Relaxed structures from a DFT study of the aqueous oxidation of the Si-Ge bond of SiH2(GeH3)-GeH3 (a cluster model of SiGe) by H2O2; 1 further explicit water

They can include metastable forms and fragments. Learned potentials proposed many of the starting structures.

The reactants' complex (2 Ge, 12 H, 3 O and 1 Si atoms, singlet), relaxed in B3LYP-D4 in a continuum of water:
18
pbc="F F F"
Ge -0.233 -0.441 -2
Si 0.688 1.669 -1.355
Ge 0.907 1.933 1.011
O -1.874 -0.96 1.531
O -2.46 -2.064 0.816
O 0.681 -1.833 1.605
H -1.692 -0.569 -1.512
H 0.578 -1.616 -1.416
H -0.24 -0.588 -3.537
H 2.028 1.823 -1.984
H -0.186 2.75 -1.888
H 1.963 0.957 1.571
H -0.429 1.67 1.731
H 1.365 3.368 1.35
H -0.918 -1.235 1.595
H -2.382 -1.781 -0.115
H 1.273 -1.132 1.924
H 0.931 -1.95 0.674

The products' complex (2 Ge, 12 H, 3 O and 1 Si atoms, singlet), relaxed in B3LYP-D4 in a continuum of water:
18
pbc="F F F"
Ge 2.223 0.692 0.792
Si -0.114 0.978 1.216
Ge -1.023 -2.072 1.145
O 0.375 1.521 -2.783
O -0.987 -0.308 0.646
O -1.86 0.085 -1.946
H 2.497 0.483 -0.714
H 2.776 -0.54 1.54
H 3.024 1.928 1.252
H -0.338 1.134 2.679
H -0.626 2.188 0.526
H -0.997 -2.082 2.68
H -2.335 -2.591 0.55
H 0.222 -2.72 0.526
H 1.095 1.207 -2.214
H -1.918 -0.781 -2.378
H -0.408 0.992 -2.502
H -1.605 -0.113 -1.016

An intermediate (2 Ge, 12 H, 3 O and 1 Si atoms, singlet), relaxed in B3LYP-D4 in a continuum of water:
18
pbc="F F F"
Ge -2.478 -1.674 1.477
Si -1.029 0.119 0.474
Ge 0.814 -1.368 0.11
O 0.349 1.671 -1.476
O -0.045 1.716 -0.063
O 2.764 1.939 -1.51
H -1.949 -2.355 2.784
H -3.901 -1.18 1.909
H -2.81 -2.9 0.562
H -1.959 0.327 -0.673
H -1.083 0.949 1.719
H 1.275 -1.983 1.454
H 0.393 -2.561 -0.783
H 2.077 -0.749 -0.543
H 1.465 1.824 -1.494
H -0.088 2.443 -1.886
H 3.054 2.659 -0.923
H 3.147 1.124 -1.138
